DFT results

Formula	Space group	Method	Result
TbGa3	Pm-3m	r2SCAN meta-GGA	electric field gradient Vzz at Tb 0.00 ×10²¹ V/m²; electric field gradient Vzz at Ga 7.40 ×10²¹ V/m²; ηQ(Ga) 0.00; absolute value of eQV_zz/h at the gallium nucleus 30.6 MHz; maximum gallium nuclear quadrupole resonance (NQR) frequency 15.3 MHz
MgGeF6·6H2O	P21/c	r2SCAN+rVV10	electric field gradient Vzz at Mg 0.141 ×10²¹ V/m²; ηQ(Mg) 0.46; absolute value of eQV_zz/h at the magnesium nucleus 0.680 MHz; maximum magnesium nuclear quadrupole resonance (NQR) frequency 0.196 MHz; electric field gradient Vzz at Ge -0.32 ×10²¹ V/m²; ηQ(Ge) 0.97
Li4Al3Ge3O12I sodalite	-	r2SCAN meta-GGA	electric field gradient Vzz at Li 0.102 ×10²¹ V/m²; ηQ(Li) 0.00; absolute value of eQV_zz/h at the lithium nucleus 0.099 MHz; maximum lithium nuclear quadrupole resonance (NQR) frequency 0.049 MHz; electric field gradient Vzz at Al 0.177 ×10²¹ V/m²; ηQ(Al) 0.00
Ba7PS5	#63	r2SCAN+rVV10	electric field gradient Vzz at P -3.52 ×10²¹ V/m²; ηQ(P) 0.71
MgPdZnGa2	P21/m	r2SCAN meta-GGA	electric field gradient Vzz at Mg 2.18 ×10²¹ V/m²; ηQ(Mg) 0.32; absolute value of eQV_zz/h at the magnesium nucleus 10.5 MHz; maximum magnesium nuclear quadrupole resonance (NQR) frequency 3.09 MHz; electric field gradient Vzz at Pd -2.27 ×10²¹ V/m²; ηQ(Pd) 0.05
HfPt5P	#123	r2SCAN meta-GGA	electric field gradient Vzz at Hf -0.67 ×10²¹ V/m²; ηQ(Hf) 0.00; absolute value of eQV_zz/h at the hafnium nucleus 54.9 MHz; maximum hafnium nuclear quadrupole resonance (NQR) frequency 11.8 MHz; electric field gradient Vzz at P 2.54 ×10²¹ V/m²; ηQ(P) 0.00
PbMn3(PO4)3	#74	r2SCAN+U	electric field gradient Vzz at Pb 4.42 ×10²¹ V/m²; ηQ(Pb) 0.13
La3Rh2Ga3	#12	r2SCAN meta-GGA	electric field gradient Vzz at Rh 21.8 ×10²¹ V/m²; ηQ(Rh) 0.42
Ag3Au4Al	#123	r2SCAN meta-GGA	electric field gradient Vzz at Al -0.16 ×10²¹ V/m²; ηQ(Al) 0.00; absolute value of eQV_zz/h at the aluminum nucleus 0.571 MHz; maximum aluminum nuclear quadrupole resonance (NQR) frequency 0.171 MHz
Au10ZnIn6	#12	r2SCAN meta-GGA	electric field gradient Vzz at Zn 8.25 ×10²¹ V/m²; ηQ(Zn) 0.75; absolute value of eQV_zz/h at the zinc nucleus 24.3 MHz; maximum zinc nuclear quadrupole resonance (NQR) frequency 6.71 MHz
Cs4La3AcTe8	R-3m	r2SCAN+rVV10	electric field gradient Vzz at La 2.15 ×10²¹ V/m²; ηQ(La) 0.29; absolute value of eQV_zz/h at the lanthanum nucleus 10.7 MHz; maximum lanthanum nuclear quadrupole resonance (NQR) frequency 2.28 MHz; electric field gradient Vzz at Ac 6.08 ×10²¹ V/m²; ηQ(Ac) 0.00
Li2SrPuCl8	#2	r2SCAN+U	electric field gradient Vzz at Li 0.094 ×10²¹ V/m²; ηQ(Li) 0.40; absolute value of eQV_zz/h at the lithium nucleus 0.091 MHz; maximum lithium nuclear quadrupole resonance (NQR) frequency 0.047 MHz; electric field gradient Vzz at Sr 5.68 ×10²¹ V/m²; ηQ(Sr) 0.98